Compound, System, Method, Remark, Result
gas-phase oxygen transfer Ru(CH3)Cp(CO) + N2O → RuO(CH3)Cp(CO) + N2, -, ωB97M-V//ωB97X-D3(BJ), this method missed its lab check on activation energies; one step's saddle wasn't found in DFT; a far lower saddle may exist, enthalpy of the transition state at 298 K relative to the separated reactants for step 1 of 2 on the triplet pathway 125.9 kJ/mol
the gas-phase silylation Pt(acac)2 + SiH2Cl2 → Pt(SiHCl2)(acac) + Hacac, "Hacac: acetylacetone (enol), acac: acetylacetonate", r²SCAN-D4//ωB97X-D3(BJ), not checked against measurements, enthalpy of the singlet transition state for step 2 of 2 relative to the separated reactants at 298 K 21.5 kJ/mol
bimolecular gas-phase exchange RhCl(CO)2 + GeH4 → RhH(CO)2 + GeH3Cl, -, PW6B95-D3(BJ)//ωB97X-D3(BJ), not checked against measurements, enthalpy of the singlet transition state for step 2 of 2 relative to the separated reactants at 298 K -31.4 kJ/mol
oxidative addition RuCl4(g) + N2H4(g) → Ru(NH2)2Cl4(g), -, r²SCAN-D4//ωB97X-D3(BJ), the same calculation in ωB97M-V missed its lab check on activation energies; a ground state's spin is unsure; spin-contaminated, enthalpy of the transition state at 298 K relative to the separated reactants for step 2 of 2 on the triplet pathway -26.3 kJ/mol
gas-phase protolysis NbH3Cp2 + HI → NbH3CpI + CpH, -, ωB97M-V//ωB97X-D3(BJ), this method missed its lab check on activation energies; one step's saddle wasn't found in DFT, enthalpy of the singlet transition state for step 2 of 2 relative to the separated reactants at 298 K 143.1 kJ/mol
gas-phase reaction Mo(N(CH3)2)4 + cyclo[OSiH2OSiH2] → Mo(OSiH2OSiH2N(CH3)2)(N(CH3)2)3, second reactant: a molecular model of a siloxane ring of two Si; surface modeled: silica, PBE0-D3(BJ)//ωB97X-D3(BJ), "not checked against measurements; part of the path wasn't followed, so the barrier may be higher", enthalpy of the singlet transition state for step 2 of 2 relative to the separated reactants at 298 K -61.0 kJ/mol
protonolysis reaction RhF6(g) + HCl(g) → RhClF5(g) + HF(g), -, ωB97M-V//ωB97X-D3(BJ), this method missed its lab check on activation energies; DFT didn't confirm the whole path, "ΔH≠ at T = 298 K, quartet spin surface, step 2 of 2, relative to separated reactants -43.2 kJ/mol"
bimolecular gas-phase exchange In(CH3)3 + TiCl4 → In(CH3)2Cl + Ti(CH3)Cl3, -, ωB97M-V//ωB97X-D3(BJ), "not checked against measurements; part of the path wasn't followed, so the barrier may be higher", activation enthalpy ΔH‡ at 298 K relative to separated reactants (singlet pathway) 1.4 kJ/mol
gas-phase ligand exchange CoCl2 + Al(N(CH3)2)3 → Co(N(CH3)2)Cl + Al(N(CH3)2)2Cl, -, PW6B95-D3(BJ)//ωB97X-D3(BJ), "not checked against measurements; the saddle lies below the separated products; part of the path wasn't followed, so the barrier may be higher", "transition-state enthalpy at 298 K (relative to the separated reactants, quartet path) -100.8 kJ/mol"
gas-phase ligand exchange Ti(CH3)2Cp2 + AlH3 → TiH(CH3)2Cp + AlH2Cp, -, PW6B95-D3(BJ)//ωB97X-D3(BJ), not checked against measurements, enthalpy of the singlet transition state for step 1 of 2 relative to the separated reactants at 298 K 21.7 kJ/mol
the gas-phase ligand exchange Ta(CH3)3Cl2 + Ga(CH3)3 → Ta(CH3)4Cl + Ga(CH3)2Cl, -, ωB97M-V//ωB97X-D3(BJ), not checked against measurements; a lower saddle may exist, enthalpy of the singlet transition state for step 1 of 2 relative to the separated reactants at 298 K 6.0 kJ/mol
the gas-phase ligand exchange SiH2I2 + In(CH3)3 → SiHI2CH3 + InH(CH3)2, -, PW6B95-D3(BJ)//ωB97X-D3(BJ), "not checked against measurements; part of the path wasn't followed, so the barrier may be higher", activation enthalpy ΔH‡ at 298 K relative to separated reactants (singlet pathway) 64.2 kJ/mol